Calculated properties

compound, space group, system, experimental value, theory, calculated energy band gap [eV]
tetragonal Sc₂Ba₃O₅F₂, I4/mmm, -, -, PBE0, 6.31
monoclinic InScN₂, Cm, -, -, r²SCAN, 1.88
hexagonal ZnTe, P6₃mc, -, "ZnTe (phase not stated): band gap 2.25 eV (direct, mainly room-temperature values)", PBE+D3, 1.16
tetragonal Zn₂Mg₆CN, P4/mmm, (100) in-plane biaxial strain of +1.6%, -, PBE+D3, 0.00